DFT results

Calculations on Sn$_2$In$_2$CuAgS$_8$ in #44 with r²SCAN yield an electron density of states mass of 0.19 m_e, an effective density of conduction states at 300 K of 2.2e+18 per cm³, a distance to the next conduction band of 0.10 eV, a hole mass of 1.4 m_e, a hole density of states mass of 6.6 m_e and an effective density of valence states at 300 K of 4.2e+20 per cm³.

With r²SCAN, we obtain for Al$_2$GaZn in #123 a volume of 16 Å³ per atom.